Calculated properties

1. F₆MnSn in Fm3̄m: DFT-r2SCAN (remark: not the ground state; doubtful: two programs disagree under PBEsol) lowest optical phonon at the zone centre (negative if imaginary) -43.33 cm⁻¹